Computed values

With r2SCAN meta-GGA, we obtain for an O atom (bonded to 1 In, 1 Ga and 2 Zn; to 1 In, 1 Ga and 1 Zn without the defect; 2.92 Å from the defect) at an O vacancy holding one H (charge +1; as H on metal; the missing O was bonded to 1 In, 1 Ga and 2 Zn; nearest metals Zn at 1.7 Å, Zn at 1.8 Å, Ga at 2.1 Å, In at 3.0 Å and Zn at 3.2 Å) in amorphous InGaZnO4 quenched at 3 K/ps (remark: such values missed their lab check; a learned potential made the glass; includes a lasting rearrangement of the glass) a quadrupole coupling C_Q of ¹⁷O of -2.26 MHz and a field-gradient asymmetry η of 0.47.